DFT results

* RuCo5 in Amm2: WC N(E) within ~0.2 eV of E_F 1.176 states/eV per atom, near-E_F spin polarization -9.49 %, largest on-site spin moment 1.695 Bohr magnetons